When Sn3Mg2Ge3O8 (Pm) is calculated with DFT-PBEsol, the mean distance from Sn to its 4 nearest neighbours is 2.229 Å and the mean distance from Ge to its 4 nearest neighbours is 2.084 Å. We ran rSCAN on a Cr_Zr^0 center in CrZrHfN3 (P3m1) (24-atom host supercell, chemical potentials taken from the elemental phases) (remark: doubtful: it includes the strain energy of another functional's geometry) and found that its formation energy is 2.55 eV. We ran r2SCAN+D4 on a sheet of BiSbSe2Te (R3m) (1L) (remark: doubtful: it includes the strain energy of another functional's geometry) and found that its formation energy is -0.22 eV per atom. We ran DFT-PBEsol on the (100) surface of VReSi4 (C2/m) (11.6 Å film) and found that its work function is 4.52 eV.